Calculated properties

Ag3 Co1 (Pm-3m)
functional: PBEsol
remark: without LO-TO splitting
highest optical phonon frequency at Γ: 197 cm⁻¹

Ge2 Li1 (R-3m)
functional: PET-OMat-S (machine-learned potential)
remark: without LO-TO splitting
highest optical phonon frequency at Γ: 383 cm⁻¹